First-principles data

Q: What does transition-state theory on r²SCAN+rVV10 give for the reaction Hf(NMe2)4 → C8H23HfN4* + H* (by C-H scission; Hf(NMe2)4 = tetrakis(dimethylamido)hafnium) at a full inhibitor layer of 1-octanethiol (bound by OctSH → C8H17S* + ½ H2; 5.7 per nm²), less one molecule per cell, on clean Ru(0001) (surface cell area 1.57 nm², p = 10 Pa) (remark: not checked against measurements; from a constrained structure, not a true saddle; the reference layer relaxed to a lower form; with estimated vibrations)?
A: The Arrhenius activation energy of the reaction from the adsorbed state (250 °C) is 2.80 eV, the log10 of the prefactor of the reaction from the adsorbed state in s⁻¹ (250 °C) is 8.6, the log10 of the rate constant of the reaction from the adsorbed state in s⁻¹ (250 °C) is -18.3 and the log10 of the reaction probability per collision (250 °C) is -32.6.

Task: estimate the transition-state theory on rev-vdW-DF2//r²SCAN+rVV10 result for the reaction C4H9S* + H2 → Et2S + H* at a full inhibitor layer of diethyl sulfide (bound by Et2S → C4H9S* + ½ H2; 2.7 per nm²) on bare Cu(111) (1.48 nm² cell, gas at 10 Pa) (remark: r2SCAN+rVV10 missed its lab check on layers' densities and losses; other bonds change too).
Answer: Arrhenius activation energy of desorption of the gaseous product (250 °C) 0.62 eV and log10 of the rate constant of desorption of the gaseous product in s⁻¹ (250 °C) 11.6

Task: estimate the transition-state theory on optB88-vdW//r²SCAN+rVV10 result for the reaction [C5H7N2]* + Ru(tmm)(CO)3 → [C5H7N2]Ru(tmm)(CO)2* + CO (Ru(tmm)(CO)3 = tricarbonyl(trimethylenemethane)ruthenium) at a full inhibitor layer of 1,3-dimethylimidazol-2-ylidene (bound by IMe → C5H7N2* + ½ H2; 3.4 per nm²), less one molecule per cell, on clean TiN (100) facet (surface cell area 1.78 nm², p = 10 Pa) (remark: not checked against measurements; from a constrained structure, not a true saddle; the final products' energy is unknown; with estimated vibrations).
Answer: log10 of the net rate per site in s⁻¹, ignoring competing reactions (150 °C) -36.7, log10 of the net rate per site in s⁻¹, ignoring competing reactions (250 °C) -30.2 and log10 of the net rate per site in s⁻¹, ignoring competing reactions (350 °C) -25.7

Task: estimate the transition-state theory on HSE06-D3(BJ)//r²SCAN+rVV10 result for bis(N,N'-diisopropylacetamidinato)manganese adsorbed on a full inhibitor layer of (dimethylamino)trimethylsilane (bound by SiMe3(NMe2) + H* → SiC3H9* + C2H7N; 2.8 per nm²) on amorphous SiO2 surface with an OH density of 4.1 nm⁻² (1.45 nm² of surface per supercell) (remark: not checked against measurements; one patch of a glass that a learned potential made; the slab has a lower form; with estimated vibrations).
Answer: Arrhenius activation energy of molecular desorption (250 °C) 0.81 eV, log10 of the rate constant of molecular desorption in s⁻¹ (150 °C) 10.2 and log10 of the rate constant of molecular desorption in s⁻¹ (250 °C) 12.1

Q: What does transition-state theory on HSE06-D3(BJ)//r²SCAN+rVV10 give for tetrakis(dimethylamido)hafnium adsorbed on a full inhibitor layer of bis(dimethylamino)dimethylsilane (bound by SiMe2(NMe2)2 + H* → SiC4H12N* + C2H7N; 2.8 per nm²) on Co native oxide surface model: wurtzite CoO(0001), 5.7 OH/nm², all bridging (surface cell area 1.40 nm², p = 10 Pa) (remark: not checked against measurements; with estimated vibrations)?
A: The log10 of the equilibrium fractional coverage by the intact molecule, ignoring reactions (250 °C) is -9.7.

Q: What does r²SCAN+rVV10 give for tetraisopropoxohafnium adsorbed on a full inhibitor layer of aniline (bound by aniline + OH* → C6H6N* + H2O; 4.2 per nm²), less one molecule per cell, on amorphous HfO2 with 6.7 OH per nm² (1.19 nm² cell) (remark: not checked against measurements; crowded by its periodic images; one patch of a glass that a learned potential made)?
A: The molecular adsorption energy (negative if bound) is -1.09 eV.

Task: estimate the transition-state theory on ωB97M-V//r²SCAN+rVV10 result for the reaction Ru(EtCp)* + H2 → RuH(EtCp)* + H* (with that H on an atom that held the fragment) on hydroxylated monoclinic ZrO2(-111), with 4.5 bridging OH per nm², carrying the product of O-H* + Ru(EtCp)(dmpd) → O-Ru(EtCp)* + Hdmpd (surface cell area 1.33 nm², p = 10 Pa) (remark: not checked against measurements; a barrierless path may exist; includes a rearrangement of the surface; the adsorbed and transition states count from slightly different forms of the surface; the reference surface relaxed to a lower form; the surface rearranged as it relaxed; with estimated vibrations).
Answer: Arrhenius activation energy of the reaction from the adsorbed state (250 °C) 0.44 eV, log10 of the rate constant of the reaction from the adsorbed state in s⁻¹ (250 °C) 7.8 and log10 of the forward rate per site in s⁻¹, ignoring the reverse reaction (250 °C) -1.4

Q: What does r²SCAN+rVV10 give for the reaction C2H6Si* → CH3* + CH3Si* at a full inhibitor layer of dichlorodimethylsilane (bound by SiMe2Cl2 → SiC2H6* + 2 Cl*; 2.0 per nm²) on clean W(110) (1.48 nm² of surface per supercell) (remark: this method missed its lab check on layers' densities and losses; other bonds change too; the products may lie far above their lowest places)?
A: The reaction energy (to the adsorbed products) is -0.12 eV.

Q: What does rev-vdW-DF2//r²SCAN+rVV10 give for the reaction Cl* + SiH3Cl → H* + SiH2Cl2 on Si0.5Ge0.5(100)-(2×1), with one Cl on each dimer atom (1.22 nm² cell) (remark: not checked against measurements; one random arrangement of the alloy)?
A: The reaction energy (from the separated reactants to the adsorbed products) is -0.08 eV, the reaction energy (from the separated reactants to the separated products) is -0.08 eV and the desorption energy of the gaseous product is 0.00 eV.

Q: What does transition-state theory on r²SCAN+rVV10 (no better than guessing on published processes) give for the initial uptake of tetrakis(dimethylamido)hafnium with no inhibitor on bare TiC(100) surface versus an amorphous HfO2 surface with 6.7 OH per nm² (precursor gas at 10 Pa) (remark: this method missed its lab check on sticking probabilities; first steps on ideal surfaces, not a film's selectivity; one patch of a glass that a learned potential made; the limits are for a further step that takes 1 s or no time; this approach missed its lab check on selectivity; uptake on TiC(100) may be too high)?
A: The lower limit of log10 of the uptake rate on TiC(100) over that on HfO2 (350 °C) is -5.9 and the upper limit of log10 of the uptake rate on TiC(100) over that on HfO2 (350 °C) is 0.0.

Q: What does transition-state theory on optB88-vdW//r²SCAN+rVV10 give for bis(ethylcyclopentadienyl)ruthenium adsorbed on a full inhibitor layer of aniline (bound by aniline → C6H6N* + ½ H2; 3.9 per nm²) on Mo(110) with a (2×1) overlayer of 0.5 ML O in threefold hollow sites (surface cell area 1.82 nm², p = 10 Pa) (remark: not checked against measurements; with estimated vibrations)?
A: The log10 of the equilibrium fractional coverage by the intact molecule, ignoring reactions (250 °C) is -6.9.

Task: estimate the optB88-vdW//r²SCAN+rVV10 result for the reaction Ru(EtCp)2 → C14H17Ru* + H* (by C-H scission; Ru(EtCp)2 = bis(ethylcyclopentadienyl)ruthenium) at a full inhibitor layer of pyridine (bound by pyridine → C5H4N* + H*; 2.0 per nm²), less one molecule per cell, on amorphous MoO3 with 4.1 OH/nm² (model of the native oxide on Mo) (1.46 nm² of surface per supercell) (remark: not checked against measurements; an unconfirmed saddle; its electronic state is in doubt; one patch of a glass that a learned potential made).
Answer: transition-state energy (relative to the separated reactants) 1.14 eV, activation barrier (from the adsorbed state) 2.32 eV and shift of the transition-state energy by the inhibitor (inhibited less uninhibited surface, each at its best site) 1.27 eV

Q: What does transition-state theory on rev-vdW-DF2//r²SCAN+rVV10 give for the reaction C5H4N* + H2 → pyridine + H* at a full inhibitor layer of pyridine (bound by pyridine → C5H4N* + H*; 3.8 per nm²) on bare C54-phase TiSi2(001) (surface cell area 1.57 nm², p = 10 Pa) (remark: r2SCAN+rVV10 missed its lab check on layers' densities and losses; a higher saddle may lie on the way; may be too slow, as its settled product isn't used; other bonds change too; the loss may only thin the layer; the slab has a lower form)?
A: The log10 of the net rate per site in s⁻¹, ignoring competing reactions (150 °C) is -13.9, the log10 of the net rate per site in s⁻¹, ignoring competing reactions (250 °C) is -10.0, the log10 of the net rate per site in s⁻¹, ignoring competing reactions (350 °C) is -7.7 and the log10 of the net rate per site in s⁻¹, ignoring competing reactions (450 °C) is -6.3.

Q: What does r²SCAN+rVV10 give for bis(acetylacetonato)dioxomolybdenum adsorbed on a full inhibitor layer of bis(dimethylamino)dimethylsilane (bound by SiMe2(NMe2)2 + H* → SiC4H12N* + C2H7N; 1.8 per nm²), less one molecule per cell, on amorphous Al2O3 surface with an OH density of 7.2 nm⁻² (1.11 nm² of surface per supercell) (remark: crowded by its periodic images; one patch of a glass that a learned potential made; the slab has a lower form)?
A: The shortest distance from the molecule's O to the surface's H is 1.94 Å, the shortest distance from the molecule's O to the surface's Al is 1.92 Å, the height of the precursor's Mo above the undisturbed layer's top heavy atom is -0.5 Å and the net Bader charge of the adsorbed molecule is -0.01 e.

Task: estimate the rev-vdW-DF2//r²SCAN+rVV10 result for the reaction Hf(NMe2)4 → C8H23HfN4* + H* (by C-H scission, on the surface's metal atoms; Hf(NMe2)4 = tetrakis(dimethylamido)hafnium) at a full inhibitor layer of ethanol (bound by EtOH → C2H5O* + ½ H2; 7.8 per nm²), less one molecule per cell, on bare cubic TaN(100), distorted (1.54 nm² cell) (remark: not checked against measurements; a product has no bond to the surface, and might desorb; its electronic state is in doubt; the ideal slab's distortion is peculiar to this cell).
Answer: reaction energy (from the separated reactants to the adsorbed products) 0.69 eV

Q: What does HSE06-D3(BJ)//r²SCAN+rVV10 give for the reaction Si-H* + HfCp(NMe2)3 → Si-Hf(C5H5)(NMe2)2* + HNMe2 (HfCp(NMe2)3 = (cyclopentadienyl)tris(dimethylamido)hafnium) on H-passivated 4H-SiC(0001) with one H atom per top-layer Si (0.98 nm² of surface per supercell) (remark: not checked against measurements; on the hexagonally stacked one of this polytype's two terraces)?
A: The reaction energy (from the separated reactants to the separated products) is 0.46 eV.

Task: estimate the r²SCAN+rVV10 result for the reaction C8H18O3P* + H2 → OctPO3H2 + H* at a full inhibitor layer of octylphosphonic acid (bound by OctPO3H2 + NH2* → PC8H18O3* + NH3; 4.3 per nm²) on amorphous Si3N4 with 4.3×10¹⁴ cm⁻² NH2 and 4.3×10¹⁴ cm⁻² NH (1.16 nm² of surface per supercell) (remark: one patch of a glass that a learned potential made; the slab has a lower form).
Answer: Bader charge of the reacting Si atom at the transition state 3.20 e and Bader charge of the reacting O atom at the transition state -1.50 e

Q: What does transition-state theory on r²SCAN+rVV10 give for the reaction Ru(tmm)(CO)3 → Ru(tmm)(CO)2* + CO* (Ru(tmm)(CO)3 = tricarbonyl(trimethylenemethane)ruthenium) at a full inhibitor layer of aniline (bound by aniline → aniline*; 1.8 per nm²) on clean Pt(111) (surface cell area 1.67 nm², p = 10 Pa) (remark: not checked against measurements; from a constrained structure, not a true saddle; the inhibitors move aside, over an unknown barrier; the top may be a constrained point on the way into the layer; with estimated vibrations)?
A: The Arrhenius activation energy of the reaction from the adsorbed state (250 °C) is 0.49 eV, the log10 of the reverse rate constant in s⁻¹ (250 °C) is -8.4 and the log10 of the reaction probability per collision (250 °C) is -4.0.

Task: estimate the ωB97M-V//r²SCAN+rVV10 with a CCSD(T) cluster correction result for the reaction Si-H* + Si3H8 → Si-SiH3* + SiH3(SiH3) on Si(110) at 1 ML H coverage (one H on every top-layer Si) (1.25 nm² of surface per supercell) (remark: r2SCAN+rVV10 missed its lab check on barriers).
Answer: transition-state energy (relative to the separated reactants) 2.40 eV

Task: estimate the transition-state theory on HSE06-D3(BJ)//r²SCAN+rVV10 result for the reaction Ru(acac)(CO)2* + H2 → RuH(CO)2* + Hacac on amorphous Ta2O5 with 4.7 OH per nm², carrying the product of O-H* + Ru(acac)2(CO)2 → O-Ru(acac)(CO)2* + Hacac (surface cell area 1.27 nm², p = 10 Pa) (remark: not checked against measurements; one patch of a glass that a learned potential made; the precursor's own reaction is doubtful; the reference surface relaxed to a lower form; the slab has a lower form).
Answer: Arrhenius activation energy of desorption of the gaseous product (250 °C) 0.63 eV and log10 of the rate constant of desorption of the gaseous product in s⁻¹ (250 °C) 12.0